We ran r2SCAN molecular dynamics on one impact of a neutral 50 eV Ar atom on initially bare monoclinic HfO2(-111), after adding 10.7 HF per nm² (incident along the normal, on a line that passes 1.26 Å from H 0.3 Å below the top and 1.79 Å from F 0.2 Å below the top, slab at 0 K, depths below the host's highest atom, negative above it) (remark: the total energy wasn't well conserved; one trajectory, not a mean) and found that its kinetic energy of the projectile (at 0.8 fs) is 50.02 eV, its kinetic energy of the projectile (at 5 fs) is 49.94 eV, its kinetic energy of the projectile (at 9.2 fs) is 49.25 eV, its kinetic energy of the projectile (at 13.5 fs) is 46.78 eV, its kinetic energy of the projectile (at 17.9 fs) is 42.84 eV and its kinetic energy of the projectile (at 22.5 fs) is 36.84 eV.
When C on P's site next to Si on In's site in zinc-blende InP (space group F-43m) (charge 0, atom: Si with 1 C at 1.87 Å and 3 P at 2.35 Å, part of the defect) is calculated with PBEsol ΔSCF on r2SCAN geometries (remark: such values missed their lab check; one k-point can split like atoms by about 0.3 eV; the frozen core may make Si's shifts 10 to 20% too large), the core-level Si 2p binding-energy shift (relative to Si on In's site at charge +1) is -0.38 eV.
We ran optB88-vdW//rev-vdW-DF2 on the reaction Ru(dmbd)(CO)3* + O* → Ru(CH3C(CH)C(CH2)CH3)(CO)3* + OH* on Ru(10-15) (dmbd: 2,3-dimethylbutadiene) (remark: this method puts whole depositions too far uphill) and found that its reaction energy (each species adsorbed separately) is -0.26 eV.
When one NH3 molecule in amorphous GeO2 (at one cell's lowest site, centred 2.49 Å from the nearest atom of the undisturbed glass, closest contact H to O 1.98 Å, at rest) is calculated with r2SCAN+rVV10 (remark: a learned potential made the glass), the harmonic wavenumber of the guest with the glass held still (7th highest mode) is 790 cm-1, the harmonic wavenumber of the guest with the glass held still (8th highest mode) is 720 cm-1, the harmonic wavenumber of the guest with the glass held still (9th highest mode) is 380 cm-1, the harmonic wavenumber of the guest with the glass held still (10th highest mode) is 280 cm-1 and the harmonic wavenumber of the guest with the glass held still (11th highest mode) is 190 cm-1.
When an O atom (bonded to 1 Ga and 2 Zn; 3.69 Å from the defect) at an O vacancy (charge 0; the missing O was bonded to 1 In, 1 Ga and 1 Zn; nearest metals Ga at 1.7 Å, Zn at 1.7 Å, In at 2.2 Å, In at 3.0 Å and Zn at 3.3 Å) in a-In–Ga–Zn–O with cation ratio In:Ga:Zn = 2:1:3 is calculated with HSE06 on r2SCAN geometries (remark: such values missed their lab check; a learned potential made the glass), the quadrupole coupling C_Q of ¹⁷O is 4.96 MHz.
When the cleavage of the B–O bond in the borosilicate glass model cluster BF₂-OSi(OH)₃ by aqueous H₃PO₄ (with 3 extra explicit water molecules and 1 M etchant, via an associative route) is calculated with PBE0-D3(BJ)/SMD//B3LYP-D4 (remark: this method missed its lab check; no saddle was found, so a constrained structure stands in for it), the Gibbs energy of the second transition state relative to the separated reactants (B-O breaks and H transfer, 25 °C) is 36.7 kJ/mol.
When the Ptᵢ defect in wurtzite gallium nitride (space group P6₃mc, No. 186) (charge +1, spin 1/2, about C1 symmetry, nucleus: Pt with 3 N at 1.95 to 2.45 Å and 5 Ga at 2.23 to 2.67 Å, part of the defect and with the most spin) is calculated with r2SCAN on HSE06 geometries, the net spin on the atom (in its Voronoi cell) is 0.312 electrons.
When CH₃OH* dissociation to CH₃O* and H* on Ir(111) with 1.9 preadsorbed methylcyclopentadienyl groups per nm² (A = 1.61 nm²) is calculated with harmonic transition-state theory on RPBE//rev-vdW-DF2 (remark: any barrier to entering the layer is left out), the log10 of the reaction probability per collision from the gas (300 °C, if the layer doesn't block it) is -11.4.
When a Ga atom (bonded to 5 O at 1.86 to 2.00 Å) in amorphous indium gallium oxide with an atomic In:Ga ratio of 3:1 (quenched sample no. 7, free of defects) is calculated with r2SCAN with semicore states (remark: such values missed their lab check; a learned potential made the glass), the quadrupole coupling C_Q of ⁷¹Ga is 21.4 MHz.
When the band of the Si-O stretch of OH bonded to Si (mixed with the bend of OH bonded to Si; motion of the slab's own bonds; 2 modes per cell) at the reacting site after the step O-H* + SiMe3(NMe2) → O-SiMe3* + HNMe2 on Si₀.₅Ge₀.₅(100) with OH at each dimer's Si site and H at its Ge site, arranged on alternate sides of the dimer row (simulation cell of 1.2 nm²) is calculated with GGA-PBEsol (remark: not checked against measurements; one random arrangement of the alloy; the product may have lower forms), the infrared intensity (per cell, field normal to the surface) is 100 km/mol.
We ran LAK ΔSCF on r2SCAN geometries on an O atom (neighbours In at 2.09 Å (which has 6 O), In at 2.12 Å (5 O), In at 2.23 Å (5 O), In at 2.53 Å (5 O); 2.55 Å from the defect) at interstitial H (charge -1; as H on metal; nearest metals In at 1.8 Å, In at 2.0 Å, Ga at 3.2 Å, Zn at 3.3 Å and Ga at 3.5 Å) in a-In–Ga–Zn–O with cation ratio In:Ga:Zn = 3:1:1 (remark: not checked against measurements; a learned potential made the glass; usually not the lowest form at this charge; without the cell's charged background, about 0.2 eV higher per unit of positive charge) and found that its core-level O 1s binding-energy shift (relative to its element's mean in the defect-free film) is -0.66 eV.
We ran HSE on Ga on Al's site next to interstitial H in wurtzite AlN (space group P63mc) (charge 0, spin 1/2, about Cs symmetry, nucleus: Al with 4 N at 1.88 to 1.90 Å, 3.97 Å from the atom with the most spin) (remark: this charge is never the stable one; the isotropic part lacks core polarization) and found that its principal ²⁷Al hyperfine value (smallest in size) is 22.9 MHz, its principal ²⁷Al hyperfine value (middle in size) is 22.9 MHz and its principal ²⁷Al hyperfine value (largest in size) is 31.1 MHz.